Within PET-OMat-S (machine-learned potential), TaRu₂Al [P4/mmm] ([100]–[001] shear strain: +3.6%) is found to have a softest optical mode frequency at q = 0 (negative if unstable) of 125.7 cm^-1.

Within PET-OMat-S (machine-learned potential), Ta₃Ag [Pm3̄m] is found to have a softest optical mode frequency at q = 0 (negative if unstable) of 113.6 cm^-1.

HfTiNiSi2 [I-4m2] was studied in SevenNet-l3i5 (machine-learned potential), where its softest optical mode frequency at q = 0 (negative if unstable) equals 68.99 cm^-1.

AgPO₃ [Fd3̄m] was studied in PBE, where its softest optical mode frequency at q = 0 (negative if unstable) equals -60.65 cm^-1.

Within PET-MAD-S 1.6 (machine-learned potential), NbTaMo₂Si₄ [Pmmm] is found to have a softest optical mode frequency at q = 0 (negative if unstable) of -118.7 cm^-1.

GeSiC₂ [P6̄m2] ((0001) biaxial strain, ε = +1.5%) was studied in PBE+D3(BJ), where its softest optical mode frequency at q = 0 (negative if unstable) equals 41.82 cm^-1 and its ⟨ε_∞⟩ equals 9.591.

CuCrS2 [R3m] (+3% biaxial strain in the (0001) plane) was studied in PBEsol, where its softest optical mode frequency at q = 0 (negative if unstable) equals 74.25 cm^-1.

zinc blende SiGe [F4̄3m] (uniaxial [111] strain of +2%) was studied in LDA, where its softest optical mode frequency at q = 0 (negative if unstable) equals 404.8 cm^-1.